compound, case, method, remark, ionization energy without geometry relaxation [eV], adiabatic IE [eV]
gaseous MgCp(SiMe3), name: (cyclopentadienyl)(trimethylsilyl)magnesium, r²SCAN-D4//ωB97X-D3(BJ), not checked against measurements, 7.65, 6.97
gaseous Hf(OMe)4(thf), name: tetramethoxo(tetrahydrofuran)hafnium, PBE0-D3(BJ)//ωB97X-D3(BJ), not checked against measurements, 8.62, 7.81